DFT results

| Formula | Symmetry | Theory | r2SCAN volume at room temperature including vibrational effects [Å^3/atom] |
|---|---|---|---|
| orthorhombic TbReCo | Cmcm | r2SCAN, at 300 K with vibrations | 17.40 |
| tetragonal HfZrCu2 | P4mm | r2SCAN, at 300 K with vibrations | 17.16 |
| K2Ba2Mg7Ga4F24 | Fd-3m | r2SCAN, at 300 K with vibrations | 13.79 |